{"compound": "rhombohedral KNbO3", "method": "DFT-PBEsol", "remark": "doubtful", "reciprocal of the direction-averaged inverse hole effective mass [m0]": 1.649}